Computed values

[r²SCAN+rVV10] amorphous Al2O3 with 7.2 OH per nm², reaction C3H9OSi* + H2 → C3H10OSi + H* at a full inhibitor layer of (diethylamino)trimethylsilane (bound by SiMe3(NEt2) + H* → SiC3H9* + C4H11N; 2.7 per nm²), 1.11 nm² cell (remark: one patch of a glass that a learned potential made; the slab has a lower form): length of the H-Al bond created by the reaction, measured in the product = 1.68 angstrom